Simulation summary

ScGaAl2O6 (P-3m1), (10-10) surface, 5.4 Å film by HSE06 -> ionization potential 7.44 eV
chalcopyrite BeGeN2(110) surface, 4.4 Å thick film by HSE12 -> ionization potential 6.61 eV
FrAsH(010) surface (C2/m, No. 12), 11.5 Å thick film by HSE06 -> ionization potential 2.29 eV
Cs2SiH2F4(010) surface (C2/m, No. 12), 5.9 Å thick film by N12-SX -> ionization potential 6.35 eV
Bi2CaO4(110) surface (C2/m, No. 12), 13.3 Å thick film by LDA -> ionization potential 5.90 eV
CaSrGe(110) surface (F-43m, No. 216), 7.8 Å thick film by HSE06 -> ionization potential 3.33 eV
Fr4OCl2 (I4/mmm), (100) surface, 14.5 Å film by HISS -> ionization potential 3.10 eV
AgScP2Se6, two-dimensional (2D) nanosheet by r2SCAN -> ionization potential 5.97 eV
AlInAsSb(11-20) surface (P3m1, No. 156), 4.3 Å thick film by HISS+SOC -> ionization potential 5.85 eV
ZnSnO2(001) surface (P-1, No. 2), 4.4 Å thick film by HSE06 -> ionization potential 5.88 eV
MnAgBr3(010) surface (C2/m, No. 12), 12.2 Å thick film by r2SCAN -> ionization potential 6.72 eV
MgCd2Hg2Te5 (R3m), (11-20) surface, 4.6 Å film by r²SCAN+D4 -> ionization potential 5.53 eV
Hf4SSe6Te (Cm), sheet, 1 layer by optB88-vdW (remark: doubtful) -> ionization potential 5.47 eV
Ta2AlO6 (P42/mnm), (001) surface, 17.9 Å film by PBEsol -> ionization potential 5.00 eV
CaPb2Te3, (010) film, about 10 Å thick, with Sr for the outermost Ca by SCAN+rVV10 -> ionization potential 4.42 eV
ScKS2(11-20) surface (R-3m, No. 166), 9.5 Å thick film by HSE06 -> ionization potential 5.02 eV